DFT results

[GGA-PBEsol] Ti7C4Bi3 (#71), (001)-oriented surface: work function = 4.38 eV
[vdW-DF-cx] SiTe2 (P-3m1), (0001) surface: work function = 4.91 eV
[r²SCAN] scandium magnesium silicide ScMg2Si2 (#127), (212)-oriented surface: work function = 3.83 eV
[r²SCAN] Zr3Si (P42/n), (111) surface: work function = 3.53 eV
[r²SCAN] tantalum iron aluminum antimonide Ta2Fe3AlSb (#160), (11-20)-oriented surface, without spin polarization: work function = 4.37 eV
[r²SCAN] palladium copper antimonide PdCuSb2 (#164), (10-10)-oriented surface: work function = 4.66 eV
[r²SCAN] scandium tantalum germanide ScTaGe (#189), (10-12)-oriented surface: work function = 3.53 eV
[r²SCAN+rVV10] Cs5Th4Ir12Si8B4 (Cmmm), (010) surface: work function = 1.77 eV
[r²SCAN] scandium iron germanide ScFeGe2 (#55), (110)-oriented surface: work function = 3.88 eV
[r²SCAN] platinum palladium silicide Pt2PdSi (#63), (010)-oriented surface: work function = 5.22 eV
[r²SCAN] hafnium ruthenium tin silicide Hf2Ru4SnSi (#123), (112)-oriented surface: work function = 4.28 eV
[r²SCAN] Ti10GaSb6 (P-31m), (10-10) surface: work function = 4.33 eV